First-principles data

Q: What does r²SCAN give for Mg5Zn3O8 (I4/mmm) (remark: doubtful: it includes the strain energy of another functional's geometry)?
A: The mixing enthalpy with respect to Fm3̄m ZnO and Fm3̄m MgO is -3.477 meV atom⁻¹.

Task: estimate the PBE+U result for MgZn3O4 (Pm-3m) (remark: doubtful: it includes the strain energy of another functional's geometry).
Answer: mixing enthalpy with respect to Fm3̄m ZnO and Fm3̄m MgO -3.646 meV atom⁻¹

Task: estimate the PET-MAD-S 1.6 (machine-learned potential) result for Mg3ZnO4 (Pm-3m).
Answer: mixing enthalpy with respect to Fm3̄m ZnO and Fm3̄m MgO -2.738 meV atom⁻¹